DFT results

## La₂YO₃ (#164), biaxially strained by -1.2% in the (0001) plane
MACE-MPA-0 (machine-learned potential) results
minimum optical phonon frequency ω_min at the Γ point (imaginary modes negative): 97.24 cm⁻¹

## ordered ZnS₀.₅Se₀.₅ (#25)
DFT (PBEsol) results
minimum optical phonon frequency ω_min at the Γ point (imaginary modes negative): 49.58 cm⁻¹
directionally averaged lattice thermal conductivity κ_L at 300 K: 14.19 W/(m K)
Tr(κ_L)/3 at 300 K with zero isotopic mass variance: 14.74 W/(m K)

## HfTiVN₃ (#156), biaxially strained by -1.6% in the (0001) plane
DFT (PBEsol) results
minimum optical phonon frequency ω_min at the Γ point (imaginary modes negative): 144.2 cm⁻¹

## HgZnSe2 (I-42d)
PET-OMAD-S (machine-learned potential) results
minimum optical phonon frequency ω_min at the Γ point (imaginary modes negative): 31.33 cm⁻¹
directionally averaged lattice thermal conductivity κ_L at 300 K: 1.392 W/(m K)
phonon thermal conductivity κ_ph in the plane normal to c at 300 K: 1.395 W/(m K)
κ_L,c(300 K): 1.385 W/(m K)
Tr(κ_L)/3 at 300 K with zero isotopic mass variance: 1.399 W/(m K)

## Y₂Pt₂Ag (#71)
PET-OMat-S (machine-learned potential) results
minimum optical phonon frequency ω_min at the Γ point (imaginary modes negative): 69.53 cm⁻¹

## LuScZnIn (I4/mmm), +3% biaxial strain in the (110) plane
PET-MAD-S 1.6 (machine-learned potential) results
minimum optical phonon frequency ω_min at the Γ point (imaginary modes negative): 63.14 cm⁻¹

## Ra₂ZrSnO₆ (#225), biaxially strained by +2% in the (001) plane
DFT (r2SCAN) results
minimum optical phonon frequency ω_min at the Γ point (imaginary modes negative): 89.74 cm⁻¹
average high-frequency dielectric constant: 4.401
direction-averaged n(0): 2.098
signed birefringence (n_ε − n_ω): -0.001

## 3R-NbS2 (R3m), +2.25% shear strain between [11-20] and [1-100]
GFN1-xTB (tight binding) results
minimum optical phonon frequency ω_min at the Γ point (imaginary modes negative): 153.0 cm⁻¹

## copper silver sulfide (#194), fixed NaCuS cell
hybrid DFT (HSE06) results
minimum optical phonon frequency ω_min at the Γ point (imaginary modes negative): -37.05 cm⁻¹

## NbRh₂ (#63), fixed WRh₂ cell
DFT (r2SCAN) results
minimum optical phonon frequency ω_min at the Γ point (imaginary modes negative): 99.32 cm⁻¹

## PbGe₅ (#156)
DFT-LDA results
minimum optical phonon frequency ω_min at the Γ point (imaginary modes negative): 39.06 cm⁻¹

## ordered W₀.₇₅Mo₀.₂₅S₀.₅Se₁.₅ (#156), biaxially strained by -0.75% in the (0001) plane
r²SCAN+D3(BJ) results
minimum optical phonon frequency ω_min at the Γ point (imaginary modes negative): 16.80 cm⁻¹